Q: What does GGA-PBEsol give for NbV3Au2 [Amm2]?
A: The compression modulus is 199 GPa.

Task: estimate the HSE06+D3(BJ) result for YHI₂ [#160].
Answer: compression modulus 32 GPa

Q: What does MACE-MPA-0 (machine-learned potential) give for TiScSrBaO₆ [#216]?
A: The compression modulus is 143 GPa.

Q: What does EAM (force field) give for CuNi₂Co₇ [#156]?
A: The compression modulus is 174 GPa.

Task: estimate the EAM (force field) result for NiPd₂Co₄ [#160].
Answer: compression modulus 173 GPa

Task: estimate the PET-OMAD-S (machine-learned potential) result for CuAgGeS3 [P1].
Answer: compression modulus 71 GPa

Q: What does PET-OMat-S (machine-learned potential) give for Cs2MgFeH6 [P-3m1]?
A: The compression modulus is 19 GPa.

Task: estimate the LDA result for Sn₂Pb₂SeTe₃ [#160].
Answer: compression modulus 46 GPa

Task: estimate the r²SCAN result for MgPd₃ [#69].
Answer: compression modulus 144 GPa

Task: estimate the PET-OMat-S (machine-learned potential) result for Mg3Ga [Cmcm].
Answer: compression modulus 41 GPa

Q: What does MACE-MPA-0 (machine-learned potential) give for AlFeLa₂C [#123]?
A: The compression modulus is 72 GPa.

Task: estimate the PET-OMat-S (machine-learned potential) result for Ga₄Co₄RhIr₃Hf₄ [#215].
Answer: compression modulus 183 GPa

Task: estimate the MACE-MPA-0 (machine-learned potential) result for RuCo₂Nb₃Si₃ [#38].
Answer: compression modulus 212 GPa

Task: estimate the PET-MAD-S 1.6 (machine-learned potential) result for LaPtInGa2 [P4/nmm].
Answer: compression modulus 78 GPa

Task: estimate the MACE-MPA-0 (machine-learned potential) result for CrLaAs₂ [#166].
Answer: compression modulus 70 GPa

Q: What does GGA-PBEsol give for AlHf₆As₂ [#189]?
A: The compression modulus is 137 GPa.

Task: estimate the GGA-PBEsol result for SnPd₂La₂ [#127].
Answer: compression modulus 85 GPa

Task: estimate the MACE-MPA-0 (machine-learned potential) result for Al₂W₂Mo₃Ta [#107].
Answer: compression modulus 200 GPa

Task: estimate the GGA-PBEsol result for IrMo₂ReTa₄ [#47].
Answer: compression modulus 275 GPa

Task: estimate the GGA-PBEsol result for InMg₂NaSe₄ [#121].
Answer: compression modulus 39 GPa

Q: What does MACE-MPA-0 (machine-learned potential) give for Ni₃Co₃FeHf₂ [#1]?
A: The compression modulus is 174 GPa.

Q: What does PET-OMat-S (machine-learned potential) give for RuNb₅ [#123]?
A: The compression modulus is 192 GPa.

Task: estimate the r²SCAN result for MgGeAsP [#24].
Answer: compression modulus 66 GPa

Task: estimate the PET-OMAD-S (machine-learned potential) result for NbTi₄Zr₂N₇ [#166].
Answer: compression modulus 258 GPa

Task: estimate the r²SCAN result for ScIn2N3 [Immm].
Answer: compression modulus 194 GPa

Task: estimate the HSE result for ZnRh₂Y₂ [#71].
Answer: compression modulus 110 GPa

Q: What does HSE give for PtZn [Pmmn]?
A: The compression modulus is 167 GPa.

Task: estimate the GGA-PBEsol result for NiSr₄O₆ [#167].
Answer: compression modulus 102 GPa

Q: What does HSE give for AlLiKCsH₆ [#216]?
A: The compression modulus is 28 GPa.

Q: What does EAM (force field) give for AuNiPdTi [#119]?
A: The compression modulus is 137 GPa.

Q: What does PET-OMat-S (machine-learned potential) give for W₃Mo₃TaNb₂ [#8]?
A: The compression modulus is 242 GPa.

Q: What does MACE-MPA-0 (machine-learned potential) give for Cu2AgAuGa4O8 [C2/m]?
A: The compression modulus is 127 GPa.